Calculated properties

## WNiAl<sub>2</sub> [Fm-3m], Cu on the Ni site, 1 out of 8
DFT (LDA) results
electronic density of states near the Fermi level (within about 0.4 eV): 0.787 states/eV per atom

## Ag<sub>3</sub>Br<sub>2</sub>Cl<sub>2</sub> [P-1]
HSE12s results
electronic density of states near the Fermi level (within about 0.4 eV): 0.265 states/eV per atom

## VNbCSn [P-3m1], Mo on the vanadium site, 1 out of 8
HSE12s results
electronic density of states near the Fermi level (within about 0.4 eV): 0.457 states/eV per atom

## ordered Hf<sub>0.5</sub>Ti<sub>0.5</sub>Rh<sub>3</sub> [P4/mmm], neutral vacant Hf site, supercell of 32 atoms
r²SCAN+rVV10+SOC results
electronic density of states near the Fermi level (within about 0.4 eV): 0.911 states/eV per atom

## TaRhAl<sub>2</sub> [P4/mmm], W on the Ta site, 1 out of 8
MS0 results
electronic density of states near the Fermi level (within about 0.4 eV): 0.343 states/eV per atom

## Ti<sub>5</sub>Mo<sub>3</sub>Al<sub>4</sub>N<sub>4</sub> [P3m1], Cd on the Al site (site 1 of 4), doped with 8.33% cadmium
hybrid DFT (HSE06) results
electronic density of states near the Fermi level (within about 0.4 eV): 0.426 states/eV per atom

## Pt<sub>2</sub>NiAl<sub>3</sub> [R3m], neutral vacant Pt site (next to 5 Al and 3 Ni), supercell of 24 atoms
AM05 results
electronic density of states near the Fermi level (within about 0.4 eV): 0.549 states/eV per atom

## Ba<sub>5</sub>Mg<sub>4</sub>In<sub>4</sub> [C2/m]
DFT-PBEsol results
remark: doubtful: it relaxed to a cell whose proportions differ from the given one's by over 8%
electronic density of states near the Fermi level (within about 0.4 eV): 0.819 states/eV per atom
isotropic shear modulus μ (Hill approximation): 7.49 GPa
VRH Young's modulus: 20.53 GPa
C<sub>11</sub>: 29.28 GPa
C<sub>12</sub>: 25.13 GPa
C<sub>13</sub>: 20.98 GPa

## VMo3Ge5Si3 [Pm]
hybrid DFT (HSE06) results
electronic density of states near the Fermi level (within about 0.4 eV): 0.203 states/eV per atom

## Nb<sub>3</sub>Ir<sub>4</sub>Zn [P4/mmm]
DFT (r2SCAN) results
electronic density of states near the Fermi level (within about 0.4 eV): 0.743 states/eV per atom

## Ca<sub>2</sub>MgZnBi<sub>4</sub> [C2]
BLYP results
remark: doubtful
electronic density of states near the Fermi level (within about 0.4 eV): 0.163 states/eV per atom

## LaCuZnGa<sub>2</sub> [I-4m2], Li on the Cu site, 1 out of 5
HSEsol results
electronic density of states near the Fermi level (within about 0.4 eV): 0.326 states/eV per atom

## Nb<sub>5</sub>Ru [C2/m], Mo on the Nb site (site 1 of 3), 1 out of 20
HSE12s results
electronic density of states near the Fermi level (within about 0.4 eV): 0.664 states/eV per atom

## Sr<sub>2</sub>PdNi<sub>3</sub>Sn<sub>4</sub> [P-4m2], neutral vacant Sr site, supercell of 30 atoms
hybrid DFT (HSE06) results
electronic density of states near the Fermi level (within about 0.4 eV): 0.472 states/eV per atom

## Ca2Zn4AlSn3 [C222]
DFT (r2SCAN) results
electronic density of states near the Fermi level (within about 0.4 eV): 0.252 states/eV per atom

## TaMo<sub>2</sub> [I4/mmm], neutral vacant Ta site, supercell of 27 atoms
MVS results
electronic density of states near the Fermi level (within about 0.4 eV): 0.639 states/eV per atom